Simulation summary

Q: What does r2SCAN+rVV10 give for Br3Cl3Np2 (P-6, no. 174)?
A: The nearest neighbours (Np–Cl) is 2.91 Å and the nearest neighbours (Np–Br) is 3.05 Å.

Q: What does r2SCAN+rVV10 give for Fr5Sb2Br12 (C2/m)?
A: The nearest neighbours (Sb–Br) is 2.69 Å and the nearest neighbours (Fr–Br) is 3.62 Å.

Task: estimate the r²SCAN result for BrCuHgS (Pbam, no. 55).
Answer: nearest neighbours (Cu–S) 2.24 Å, nearest neighbours (Hg–S) 2.41 Å and nearest neighbours (Cu–Br) 2.42 Å

Task: estimate the r²SCAN result for Li2YbGeO2S2 (C2).
Answer: nearest neighbours (Ge–O) 1.77 Å, nearest neighbours (Li–O) 1.95 Å, nearest neighbours (Ge–S) 2.22 Å and nearest neighbours (Yb–O) 2.32 Å

Task: estimate the r²SCAN result for CaNi2Ge (Pmmn).
Answer: nearest neighbours (Ni–Ge) 2.37 Å and nearest neighbours (Ca–Ni) 2.85 Å

Task: estimate the r²SCAN result for F3OOs (P212121, no. 19).
Answer: nearest neighbours (Os–O) 1.81 Å and nearest neighbours (Os–F) 1.86 Å

Q: What does r2SCAN+U give for Ba2NiPuO6 (Fm-3m)?
A: The nearest neighbours (Pu–O) is 2.07 Å, the nearest neighbours (Ni–O) is 2.08 Å and the nearest neighbours (Ba–O) is 2.93 Å.

Q: What does r²SCAN give for Co6GaTi (P4/mmm, no. 123)?
A: The nearest neighbours (Co–Co) is 2.52 Å, the nearest neighbours (Co–Ga) is 2.52 Å and the nearest neighbours (Ti–Co) is 2.55 Å.

Task: estimate the r²SCAN result for La2Au2Zn (C2/m).
Answer: nearest neighbours (Au–Zn) 2.60 Å, nearest neighbours (La–Au) 3.14 Å and nearest neighbours (La–Zn) 3.17 Å

Task: estimate the r2SCAN+U result for CeGe2K2O6 (C2/m, no. 12).
Answer: nearest neighbours (Ge–O) 1.76 Å, nearest neighbours (Ce–O) 2.24 Å and nearest neighbours (K–O) 2.81 Å

Task: estimate the r2SCAN+U+rVV10 result for TlSrMnBr5 (C2/c).
Answer: nearest neighbours (Mn–Br) 2.51 Å, nearest neighbours (Sr–Br) 2.92 Å and nearest neighbours (Tl–Br) 3.17 Å

Q: What does r2SCAN+rVV10 give for TlAcS2 (R-3m)?
A: The nearest neighbours (Ac–S) is 2.99 Å and the nearest neighbours (Tl–S) is 3.29 Å.

Q: What does r²SCAN give for Pt2WZn (P4/mmm, no. 123)?
A: The nearest neighbours (Pt–Zn) is 2.73 Å and the nearest neighbours (W–Pt) is 2.76 Å.

Q: What does r²SCAN give for La2Cu4AuGa3 (P-4m2)?
A: The nearest neighbours (Cu–Ga) is 2.42 Å, the nearest neighbours (Cu–Au) is 2.55 Å and the nearest neighbours (La–Cu) is 3.27 Å.

Task: estimate the r²SCAN result for Al9Fe3La (C2/m, no. 12).
Answer: nearest neighbours (Fe–Al) 2.53 Å, nearest neighbours (Fe–Fe) 2.53 Å and nearest neighbours (La–Al) 3.13 Å

Task: estimate the r²SCAN result for AgCa2Pd3 (P63/mmc, no. 194).
Answer: nearest neighbours (Pd–Pd) 2.71 Å, nearest neighbours (Pd–Ag) 2.74 Å and nearest neighbours (Ca–Pd) 3.20 Å

Q: What does r²SCAN give for BiMg3Pt (P21/m, no. 11)?
A: The nearest neighbours (Mg–Pt) is 2.54 Å and the nearest neighbours (Mg–Bi) is 2.95 Å.

Task: estimate the r²SCAN result for NaO4 (P4/mbm, no. 127).
Answer: nearest neighbours (O–O) 1.26 Å and nearest neighbours (Na–O) 2.45 Å

Task: estimate the r2SCAN+U result for Ca3Fe2O8Ti (P21, no. 4).
Answer: nearest neighbours (Fe–O) 1.85 Å, nearest neighbours (Ti–O) 1.86 Å and nearest neighbours (Ca–O) 2.28 Å

Task: estimate the r2SCAN+rVV10 result for Br2CaCl2Fr2 (I4/mmm, no. 139).
Answer: nearest neighbours (Ca–Cl) 2.70 Å, nearest neighbours (Ca–Br) 2.88 Å and nearest neighbours (Fr–Br) 3.66 Å

Task: estimate the r²SCAN result for Mg2Pd13 (P-1, no. 2).
Answer: nearest neighbours (Mg–Pd) 2.71 Å and nearest neighbours (Pd–Pd) 2.74 Å

Task: estimate the r2SCAN+rVV10 result for AsBaNi (Pnma, no. 62).
Answer: nearest neighbours (Ni–As) 2.31 Å and nearest neighbours (Ba–Ni) 3.09 Å

Q: What does r2SCAN+rVV10 give for CsLiS (P4/nmm)?
A: The nearest neighbours (Li–S) is 2.54 Å and the nearest neighbours (Cs–S) is 3.44 Å.

Q: What does r2SCAN+rVV10 give for Cl6PuY (C2, no. 5)?
A: The nearest neighbours (Y–Cl) is 2.63 Å and the nearest neighbours (Pu–Cl) is 2.72 Å.